{"formula": "electron-induced heterolysis CF₃CH₂ → CF₃⁺ + CH₂⁻ in the gas phase", "case": "parent molecule: 2,2,2-trifluoroethyl radical", "xc": "ωB97M-V//ωB97X-D3(BJ)", "remark": "not checked against measurements", "E_th (thermochemical, 0 K) [eV]": 12.90}